r²SCAN+U gives VNb$_{3}$Mn$_{2}$O$_{12}$ (No. 7) an average Bader charge of Mn of 1.65 e, an average Bader charge of Nb of 2.84 e, an average Bader charge of V of 2.36 e and an average Bader charge of O of -1.18 e. r²SCAN gives Ga$_{3}$Pd$_{2}$Y$_{3}$Ge (No. 189) an average Bader charge of Y of 1.68 e, an average Bader charge of Pd of -1.50 e, an average Bader charge of Ga of -0.35 e and an average Bader charge of Ge of -0.98 e. r²SCAN predicts that TiTcFeSb (F-43m) has an average Bader charge of Ti of 1.34 e, an average Bader charge of Tc of -0.84 e, an average Bader charge of Fe of -0.36 e and an average Bader charge of Sb of -0.13 e. r²SCAN gives YNi6Ge4 (P-6m2) an average Bader charge of Y of 1.70 e, an average Bader charge of Ni of -0.18 e and an average Bader charge of Ge of -0.16 e. r²SCAN predicts that ThBi$_{2}$O$_{4}$Se (No. 123) has an average Bader charge of Bi of 1.77 e, an average Bader charge of Th of 2.79 e, an average Bader charge of O of -1.32 e and an average Bader charge of Se of -1.05 e. r²SCAN predicts that Fe$_{3}$Sr$_{3}$N$_{5}$ (No. 2) has an average Bader charge of Sr of 1.46 e, an average Bader charge of Fe of 1.22 e and an average Bader charge of N of -1.61 e. r²SCAN gives Au$_{6}$Pd$_{2}$Cr (No. 12) an average Bader charge of Cr of 1.04 e, an average Bader charge of Pd of -0.06 e and an average Bader charge of Au of -0.15 e. r²SCAN+U gives Rb2PuBr4Cl2 (C2/m) an average Bader charge of Rb of 0.89 e, an average Bader charge of Pu of 2.16 e, an average Bader charge of Br of -0.65 e and an average Bader charge of Cl of -0.68 e. r²SCAN gives MgBa$_{2}$O$_{3}$ (No. 15) an average Bader charge of Ba of 1.49 e, an average Bader charge of Mg of 1.71 e and an average Bader charge of O of -1.57 e. r²SCAN+U+rVV10 predicts that CdCu$_{2}$Cs$_{3}$Br$_{9}$ (No. 164) has an average Bader charge of Cs of 0.84 e, an average Bader charge of Cu of 0.74 e, an average Bader charge of Cd of 1.06 e and an average Bader charge of Br of -0.56 e. r²SCAN predicts that Pt$_{5}$IrV$_{2}$ (No. 38) has an average Bader charge of V of 1.43 e, an average Bader charge of Ir of -0.39 e and an average Bader charge of Pt of -0.49 e. r²SCAN gives V12Zn3Al (Pmmm) an average Bader charge of V of 0.31 e, an average Bader charge of Zn of -1.10 e and an average Bader charge of Al of -0.46 e. r²SCAN+rVV10 predicts that Rb2NaZnBi2 (Ibam) has an average Bader charge of Rb of 0.70 e, an average Bader charge of Na of 0.77 e, an average Bader charge of Zn of 0.17 e and an average Bader charge of Bi of -1.17 e. r²SCAN gives CuF$_{3}$ (No. 204) an average Bader charge of Cu of 1.80 e and an average Bader charge of F of -0.60 e. r²SCAN predicts that ZnAg$_{5}$Sr$_{6}$ (No. 65) has an average Bader charge of Sr of 1.28 e, an average Bader charge of Ag of -1.29 e and an average Bader charge of Zn of -1.21 e. r²SCAN gives Re$_{2}$Cd$_{2}$O$_{7}$ (No. 227) an average Bader charge of Cd of 1.34 e, an average Bader charge of Re of 2.65 e and an average Bader charge of O of -1.14 e.